- amorphous InGaZnO4 of low density (4.75 g/cm³), In atom (neighbours O at 2.04, 2.11, 2.15, 2.20, 2.27 and 2.56 Å; nearest metal Ga at 2.98 Å; 4.57 Å from the defect) at an O vacancy (charge +1; the missing O was bonded to 3 In; nearest metals In at 2.0 Å, In at 2.2 Å, In at 2.3 Å, Ga at 3.3 Å and Ga at 3.7 Å): LAK on r²SCAN geometries (remark: a learned potential made the glass; this form is never the stable one in HSE06) s-channel spin population in the atom's projector augmented-wave sphere 0.003 electrons, p spin population ρp inside the atom's PAW sphere 0.000 electrons, local d spin magnetization in the PAW sphere 0.000 electrons
- H-covered Si(001)-2×1, with one Ge atom just under the site, reaction H* + H* → H2(g) (recombinative desorption) at the two atoms of one dimer (Si-H and Si-H), 2.36 nm² cell: ωB97M-V//r²SCAN+rVV10 (remark: not checked against measurements) energy of reaction to the separated products 2.37 eV, surface reaction energy excluding product desorption 2.29 eV, desorption energy of the gas-phase product 0.08 eV
- α-quartz O₂Si, interstitial B, charge +3, C2 symmetry, local vibrational mode: the highest of 4, in a phonon gap: r2SCAN fraction of the mode's kinetic energy on an O atom 1.51 Å from the defect's B (larger fraction of 2 such atoms) 0.34, proportion of the vibrational mode's kinetic energy carried by an O neighbour 1.51 Å away from the B of the defect (lesser share of 2 such neighbours) 0.34, fraction of the mode's kinetic energy localized on the defect's B atom 0.17
- one added water molecule (whole or as two hydroxyls) in amorphous In-Ga-Zn oxide (In:Ga:Zn = 2:1:3), charge 0, as two hydroxyls, with O bonded to Zn at 2.03 Å, Zn at 2.23 Å, In at 2.27 Å, and O bonded to Ga at 1.89 Å, Zn at 1.99 Å, Zn at 2.20 Å: r2SCAN (remark: a learned potential made the glass) highest harmonic frequency from a partial Hessian of the defect atoms only 3591 cm^-1, mean Bader atomic charge QB of the specified O atoms -1.29 e
- ordered In₀.₁₂₅Al₀.₈₇₅N (Cm, #8), Cd incorporated on the Al sublattice, an ordered alloy, on the 2a site with 4 N neighbours at a mean 1.91 Å: r2SCAN QTAIM charge of the Cd atom with the defect in the -1 charge state 0.95 e
- neutral Ca atom interacting with a neutral Ba atom in vacuum, lowest electronic state found, head-on collision, by centre-of-mass energy: scalar-relativistic PBE0 (remark: not checked against measurements) minimum interatomic separation R_min in a collision at 3000 eV 0.4218 Å
- the gas-phase ion-pair formation e⁻ + (SiF3)2O → SiF3O⁻ + SiF3⁺ + e⁻, parent molecule: hexafluorodisiloxane: PBE0-D3(BJ)//ωB97X-D3(BJ) (remark: not checked against measurements) minimum energy thermochemically required for the reaction at 0 K 11.12 eV
- single Cu atom on unsupported 1H-phase TaS₂ monolayer with one Ta atom removed: r²SCAN+rVV10 on rev-vdW-DF2 geometries (remark: this method missed its lab check; noisy, as this method makes the sheet falsely magnetic) E_ads at the most favorable site, referenced to the isolated atom, positive for binding 5.69 eV, saddle-point energy for permeation relative to the free atom -4.95 eV, energy change from an adatom on the pristine sheet to the most stable site -2.45 eV, ΔETS for passing through the sheet (ref. adatom on pristine sheet) -1.70 eV
- the reaction Pt(CH3)2(Cp)* → Pt(CH3)(Cp)* + CH3* on Si-terminated PtSi(011) (axes b < a < c): harmonic transition-state theory on r²SCAN+rVV10//rev-vdW-DF2 (remark: the same calculation in rev-vdW-DF2 missed its lab check on barriers; the surface itself rearranges; the barrier may be far too high, as the path may not begin at the reactant's lowest pose) log10 of the backward rate constant in site⁻¹ s⁻¹ at 300 °C and unit coverages -4.9
- P on S's site in free-standing monolayer 1T-SnS2: HSE06 highest stable charge state 1 e, most negative thermodynamically stable charge -1 e
- cation-codoped polar orthorhombic ZrO₂ containing Y (12.5% of cation sites) and Ta (12.5% of cation sites), stress-free, one quasi-random Zr24Y4Ta4O64 cell: LDA (remark: not checked against measurements) cell length a 5.218 Å, lattice constant b 5.029 Å, unit-cell edge c 5.047 Å
- amorphous Al₂O₃ surface with an OH density of 7.2 nm⁻², reaction O-H* + hexyne → O-(hexyne·H)* (hexyne = 3-hexyne), 1.11 nm² cell: r²SCAN+rVV10 (remark: not checked against measurements; includes a surface proton's move; one patch of a glass that a learned potential made; the slab has a lower form) ΔE, separated reactants → adsorbed products, annealed surface -0.66 eV
- one CO molecule on free-standing graphene with a six-atom hole (one ring) whose 6 rim atoms are replaced by N: r²SCAN+rVV10 (remark: r2SCAN+rVV10 missed its lab check on the few such cases measured; one such state, which may not be the lowest) energy relative to the free gas (chemisorbed) 0.269 eV
- Ni2Si (Pnma), (101) surface, outer planes as cut: Si/Ni/Ni/Ni at depths of 0.0/0.3/0.6/0.7 Å, axes: 5.0 × 3.7 × 7.0 Å: r²SCAN+rVV10//rev-vdW-DF2 (remark: not checked against measurements) surface energy σ 2.36 J/m^2
- amorphous In-Ga-Zn-O (In:Ga:Zn = 4:1:1), O atom (bonded to 2 In and 1 Ga at 1.95 to 2.21 Å), defect-free, quenched sample 1: LAK on r²SCAN geometries (remark: such values missed their lab check; a learned potential made the glass; the sign means little, as η is near 1) ¹⁷O quadrupolar coupling constant C_Q -3.26 MHz
- gaseous TaHCl2⁺, doublet, cation of: dichlorohydridotantalum: ωB97X-D3(BJ) Ta–H separation 1.740 Å, Ta–Cl distance (center to ligand) 2.192 Å, Cl–Ta–Cl angle 118 degrees, Cl-Ta-H bond angle 111 degrees